We ran BLYP on CdGe2O8Zn3 in R-3m (in the CdZn3Sn2O8 lattice) and found that its computed direct band gap is 0.754 eV.
When Mg3CdO4 in P3m1 is calculated with r²SCAN, the formation energy from the elements is -2.4 eV/atom.
We ran PBEsol on BeCd3S4 in P-43m (-0.5% isotropic strain within the (001) plane) and found that its lowest Γ-point phonon frequency excluding acoustic modes (imaginary reported as negative) is 54.06 cm-1, its average electronic part of the relative permittivity is 6.141, its direction-averaged n(0) is 2.478 and its double refraction (ne − no) is 0.008.
When Ag2ZnSnS4 in Pc (+1.5% biaxial strain in the (001) plane, other dimensions held) is calculated with r²SCAN, the lowest Γ-point phonon frequency excluding acoustic modes (imaginary reported as negative) is 35.99 cm-1.
We ran HSE06 on AlRh2Ta in P4/mmm and found that its computed band gap Eg is 0.0 eV.
When Ag2AuF6Na3 in C2/m is calculated with PBEsol, the average electronic part of the relative permittivity is 3.505 and the direction-averaged n(0) is 1.872.
When Ge3Si in P3m1 is calculated with PBEsol, the formation energy from the elements is 0.0 eV/atom.
We ran HLE17 on Mg6SSe5 in C2/m (remark: doubtful) and found that its me* is 0.33 m_0.
We ran PBEsol+D3 on Cu2In in Cmcm (remark: doubtful: it includes the strain energy of another functional's geometry) and found that its energy difference ΔE with respect to the Fd-3m phase is 36.30 meV atom⁻¹.
We ran LDA on CuIn2Pd in P-3m1 and found that its DOS within ~0.4 eV of EF is 0.406 states/eV per atom.
We ran PBEsol on Au2Ga3Y in P6/mmm and found that its DOS within ~0.2 eV of EF is 0.299 states/eV per atom, its GH is 27.63 GPa, its Hill-averaged Young's modulus is 76.08 GPa, its second-order elastic constant C11 is 140.4 GPa, its second-order elastic constant C12 is 80.44 GPa and its second-order elastic constant C13 is 79.84 GPa.
We ran SG4 on Cd4MgTe5 in R3m (+1.5% uniaxial deformation along [1-100]) and found that its V/N is 34 Å³ per atom.
We ran r²SCAN on I5In4Rb in I4/m and found that its V/N is 44 Å³ per atom.
When AsCs2F6Rb in Fm-3m (uniaxial [110] strain of +1.6%, laterally clamped) is calculated with PET-MAD-S 1.6 (machine-learned potential), the energy difference ΔE with respect to the unstrained lattice is 0.817 meV atom⁻¹ and the stress along the uniaxial loading direction (positive for tension) is 0.780 GPa.
We ran HSE06 on Cl6GeTlY in P312 and found that its computed band gap Eg is 4.7 eV.
When CdMgTe3Zn in P1 is calculated with GW (G₀W₀@PBE), the computed band gap Eg is 2.4 eV.